SnGeO$_{4}$ (Pnc2)
functional: revPBE
calculated band gap: 1.49 eV

HfZr$_{3}$ (Pm-3m)
functional: PBEsol+SOC
calculated band gap: 0.00 eV